Y3NiCu2Al3 (P-62m) by vdW-DF-cx -> computed E_gap 0.00 eV
ordered Ba0.5Sr2.5NiO4 (C2) by DFT (PBEsol) -> magnetic moment per atom 0.25 μ_B/atom
La2CuAl7 (P4mm) by DFT (LDA) -> formation energy -0.42 eV atom⁻¹
HfSi3C4 (P-4m2), lattice fixed to that of TiSi3C4 by DFT (LDA) -> computed E_gap 0.39 eV
Ni3In2Bi (P6/mmm) by SevenNet-0 (machine-learned potential) -> frequency of the lowest Γ-point optical mode (negative values denote imaginary frequencies) 27.59 1/cm
Ni3In (Pm-3m), +2% uniaxial strain along [110] by r²SCAN-L -> magnetic moment per atom 0.20 μ_B/atom
GaAlNAs (Pmn21) by DFT (PBEsol) -> frequency of the lowest Γ-point optical mode (negative values denote imaginary frequencies) 67.79 1/cm
AuGaO2 (P6_3/mmc) by r²SCAN-L -> V/N 12.3 Å³ per atom
LaNiAl (P4/nmm) by DFT (PBEsol) (remark: without LO-TO splitting) -> top zone-centre optical mode 314 1/cm
Cu6SnWSe7S (R3m) by PET-MAD-S 1.6 (machine-learned potential) -> aggregate shear-wave velocity V_S 1.872 km s⁻¹, elastic-constant Debye temperature T_D 223.1 K
LiCdGaTe3 (Cm) by DFT (PBEsol) -> formation energy -0.50 eV atom⁻¹
RbLiGeF6 (P312) by RS-DDH -> computed E_gap 12.32 eV